DFT results

amorphous phase of GeSe2, reaction Se-Se + HBr → Se-Br + H-Se of one molecule with one Se-Se bond, for the bond that gave the lowest TS in the search by r2SCAN+rVV10 (remark: barely checked against measurements; a learned potential made the glass; probably about 0.2 eV too low, to judge by coupled cluster on molecules) => ΔE‡ relative to the molecule's lowest minimum beside the bond 1.13 eV
clean Ge(111)-2×2 adatom surface, reaction Si3H8(g) → Si2H5* + SiH3* (dissociative adsorption; Si2H5 goes to the Ge rest atom and SiH3 to the Ge adatom) at an adatom and the nearest rest atom (bare Ge and bare Ge), slab model with a 1.66 nm² lateral cell by RPBE//r2SCAN+rVV10 (remark: r2SCAN+rVV10 missed its lab check on barriers) => activation barrier relative to the adsorbed state 0.85 eV, relative energy of the transition state (zero = separated reactants) 1.11 eV, reverse reaction barrier 1.57 eV, energetic span δE, max(E_j − E_i) with state j after state i 1.11 eV
Si(111), with one H on each top Si atom, etch step H2O2(g) → H2O (near the surface, with no covalent bond to it) + O (on a further Si), with the surface's Si-Si parted, and Si-H formed (the first reaction of H2O2 near the Si-Si back bond of (*Si)3Si(OH)), 1.15 nm² cell by HSE06-D3(BJ)//r2SCAN+rVV10 (remark: r2SCAN+rVV10 missed its lab check on barriers; another bond may react more easily) => activation barrier relative to the adsorbed reactants 1.26 eV, transition state energy E_TS referenced to the free reactants 0.85 eV, activation energy of the reverse reaction 3.92 eV
pristine amorphous InGaZnO4 surface, etch step CHF3(g) → CHF2 (on 1 O) + F (on 1 Ga), with the surface's O-Ga parted (CHF3 breaking its C-F bond), periodic surface cell, 1.16 nm² in area by HSE06-D3(BJ)//r2SCAN+rVV10 (remark: not checked against measurements; a lower path may exist; one patch of a glass that a learned potential made) => activation barrier relative to the adsorbed state 2.18 eV, apparent activation barrier relative to the separated reactants 1.57 eV, E_a,rev 3.43 eV
hydroxylated anatase TiO2(001), OH_t density = 4.7 nm⁻² (t = terminal), reaction O-H* + Ti(C5Me5)(OMe)3 → O-Ti(OMe)3* + C5Me5H (first ligand exchange), slab model with a 1.28 nm² lateral cell by ωB97M-V//r2SCAN+rVV10 (remark: r2SCAN+rVV10 missed its lab check on barriers; a barrierless path may exist; a lower path may exist) => activation barrier relative to the adsorbed state 1.66 eV, relative energy of the transition state (zero = separated reactants) 0.32 eV, energy barrier of the reverse surface reaction, from adsorbed products 0.86 eV, E_a,overall incl. desorption (largest energy increase from any state to a later one) 1.66 eV
hydroxylated α-cristobalite SiO2(101) (single silanols, 4.9 OH/nm²), reaction O-SnMe(NMe2)2* + NH3 → O-SnMe(NH2)(NMe2)* + HNMe2 (co-reactant's ligand exchange; following O-H* + SnMe(NMe2)3 → O-SnMe(NMe2)2* + HNMe2; the grafted Sn is bonded to one O of the surface), simulation box cross-sectional area: 1.63 nm2 by rev-vdW-DF2//r2SCAN+rVV10 (remark: r2SCAN+rVV10 missed its lab check on barriers; a barrierless path may exist) => energy barrier relative to the adsorbed reactants 0.40 eV, transition state energy E_TS referenced to the non-interacting reactants -0.22 eV, reverse energy barrier from the product state before desorption 0.59 eV, overall ΔE‡ including the desorption step (greatest rise from any state to any that follows it) 0.87 eV
GaN(0001):F (3 F per 4 top Ga), ligand transfer F* + SiHCl(CH3)2 → Cl* + SiHF(CH3)2, which hands Cl to a top Ga atom (originally bonded to 3 N and 3 F), periodic surface cell, 1.40 nm² in area by rev-vdW-DF2//r2SCAN+rVV10 (remark: r2SCAN+rVV10 missed its lab check on barriers; a barrierless path may exist; a higher saddle may lie on the way; the polar slab has an unscreened field) => activation barrier relative to the adsorbed state 0.49 eV, apparent activation barrier relative to the separated reactants -0.70 eV, transition-state energy relative to the adsorbed products 0.90 eV
SnF4(001), ligand transfer F* + SiCl3(CH3) → Cl* + SiFCl2(CH3), which hands Cl to a top Sn atom (originally bonded to 6 F), 1.65 nm² cell by HSE06-D3(BJ)//r2SCAN+rVV10 (remark: r2SCAN+rVV10 missed its lab check on barriers) => activation barrier relative to the adsorbed state 0.95 eV, apparent activation barrier relative to the separated reactants 0.59 eV, transition-state energy relative to the adsorbed products 1.87 eV, E_a,overall (largest rise from any state to a later one, incl. desorption) 0.95 eV
adsorbate-free InAs(110), reaction GaCl3(g) → GaCl2* + Cl* (dissociative adsorption; GaCl2 goes to the As atom and Cl to the In atom) at two bonded surface atoms (bare In and bare As), slab model with a 1.57 nm² lateral cell by r2SCAN+rVV10 (remark: this method missed its lab check on barriers) => activation barrier relative to the adsorbed state 0.87 eV, relative energy of the transition state (zero = separated reactants) -1.44 eV, reverse reaction barrier 0.33 eV
Si0.5Ge0.5(100), with OH on each dimer's Si and H on its Ge, on alternate sides of the row, etch step (*Ge)(*GeH)(*Si)Si(OH) + HF(g) + HF(g) → (*Ge)(*Si)SiF(OH) + *GeH2 + HF(g) (HF breaking the Si-Ge dimer bond, with a second HF as the proton's relay), at the Si that starts bonded to O at 1.66, Si at 2.36, Ge at 2.40 and Ge at 2.46 Å, whose 2.46 Å bond breaks, 1.22 nm² cell by rev-vdW-DF2//r2SCAN+rVV10 (remark: r2SCAN+rVV10 missed its lab check on barriers; a higher saddle may lie on the way; one random arrangement of the alloy) => activation barrier relative to the adsorbed reactants 1.46 eV
hydroxylated MgO(111), 13.1 bridging OH/nm², etch step *Mg + *OH + HCl(g) + H2O(g) → *Mg-Cl + H2O(g) + H2O(g) (HCl turning OH into H2O, with H2O as the proton's relay), simulation box with 0.91 nm² in-plane area by r2SCAN+rVV10 (remark: not checked against measurements; a higher saddle may lie on the way; a lower path may exist; the saddle covers only a later part of the step; the saddle may be that of another motion) => E_TS − E_intermediate 0.98 eV, transition state energy E_TS referenced to the free reactants -0.85 eV, effective activation energy E_a,eff (largest rise from any state to any subsequent state, desorption included) 1.47 eV
amorphous phase of Ga2O3, reaction Ga-O + NH3 → Ga-NH2 + H-O of one molecule with one Ga-O bond, at a typical 1.88 Å bond making Ga–O–Ga angles of 123° and 136°, target Ga bonded to 4 O, leaving O to 3 Ga by r2SCAN on r2SCAN+rVV10 geometries (remark: barely checked against measurements; a learned potential made the glass; other bonds change too; probably about 0.2 eV too low, to judge by coupled cluster on molecules; the search is unsure in glasses with a metal; includes the molecule's move from another atom, where it may react more easily; the attacked bond doesn't fully break) => ΔE‡ relative to the molecule's lowest minimum beside the bond 1.53 eV
non-crystalline Si3N4 with surface concentrations [NH2] = 4.3 nm⁻² and [NH] = 4.3 nm⁻², etch step (*N)2SiF2 + HF(g) + NH3(g) → (*N)SiF3 + *NH + NH3(g) (HF breaking the Si-N back bond, with NH3 as the proton's relay; once the site has reacted with 1 HF), cleavage of the 1.71 Å bond of the Si initially coordinated by F at 1.59 and 1.60 Å and N at 1.71 and 1.73 Å, cell area 1.16 nm² by r2SCAN+rVV10 (remark: this method missed its lab check on barriers; a lower path may exist; its edge-sharing tetrahedra may be unusually reactive; one patch of a glass that a learned potential made; one site of one small amorphous model; the surface is metastable, as it has a lower form) => activation barrier relative to the adsorbed reactants 0.98 eV, transition state energy E_TS referenced to the free reactants -0.37 eV, backward activation energy E_a,b (adsorbed products as reference) 0.91 eV
clean AlSb(110), reaction Si2H6(g) → SiH3* + SiH3* (dissociative adsorption; SiH3 goes to the Sb atom and SiH3 to the Al atom) at two bonded surface atoms (bare Al and bare Sb), 1.61 nm² cell by RPBE//r2SCAN+rVV10 (remark: r2SCAN+rVV10 missed its lab check on barriers) => activation barrier relative to the adsorbed state 1.21 eV, relative energy of the transition state (zero = separated reactants) 1.34 eV, reverse reaction barrier 1.45 eV, energetic span δE, max(E_j − E_i) with state j after state i 1.34 eV
InN(0001) surface with hydrogen adatoms, reaction GeH4(g) + H* → GeH3* + H2(g) (exchange with a surface group; the molecule's H atom bonds to the surface group's H atom, and the rest of the molecule stays on the surface) at a surface In atom, 3/4 ML H, 1.30 nm² supercell by ωB97M-V//r2SCAN+rVV10 (remark: not checked against measurements) => activation barrier relative to the adsorbed state 1.14 eV, relative energy of the transition state (zero = separated reactants) 0.56 eV, energy barrier of the reverse surface reaction, from adsorbed products 1.20 eV
Ru(10-10) with 1.1 Cl/nm² on the terrace, etch step *RuOCl + *Cl → RuOCl2(g) (the Ru is an adatom, and takes Cl from the terrace), periodic surface cell, 0.92 nm² in area by rev-vdW-DF2//r2SCAN+rVV10 (remark: not checked against measurements; its electronic state is in doubt; r2SCAN+rVV10's magnetism here may be an artefact) => energy barrier 0.45 eV, transition-state energy relative to the adsorbed products 0.09 eV